V2O5 (space group I4/mmm) was studied in PBE, where its N(E) within ~0.2 eV of E$_{F}$ equals 0.307 states/eV per atom.
Mn2Te3 (space group R-3c) was studied in LDA, where its N(E) within ~0.2 eV of E$_{F}$ equals 0.840 states/eV per atom and its highest spin magnetic moment among all atomic sites equals 2.417 μ_B.